With DFT-r2SCAN, we obtain for LiMnC2O6 (R-3) a formation energy of -1.76 eV atom⁻¹.
With SOGGA, we obtain for TiSn3S7Te (P3m1) a D(E) averaged from about 0.4 eV below to about 0.4 eV above E_F of 0.295 states/eV per atom.
With DFT-PBEsol, we obtain for BeCu2SnS4 (I-42m) a V/N of 17.9 Å³/atom.
With DFT-HSE06, we obtain for Ag2TiSe3 (Cmc21) a computed E_g^dir of 1.014 eV.
Calculations on Sc3Sb2Te (P-3m1) (on the lattice of Y3Sb2Te) with DFT-PBEsol yield a computed band gap of 0.00 eV.
With OFR2, we obtain for Rb2GeSe2O8 (R-3m) a hole eff. mass (directional harmonic avg.) of 2.424 mₑ.
Calculations on C6H6N2O4Se (Cc) (on the lattice of C6H6N2O4S) with r²SCANh yield a computed E_g^dir of 3.656 eV.
Calculations on InAl2GaSb3As (Pm) (biaxial ε_∥ = +1%, (001) plane) with DFT-r2SCAN yield a V/N of 29.4 Å³/atom.